First-principles data

Formula, Space group, System, Method, Remark, Interaction energy of the pair (negative for attraction) [eV]
PdFe7B4, "Amm2, orthorhombic", dopants far apart, HSEsol, doubtful: it includes the strain energy of another functional's geometry, -0.023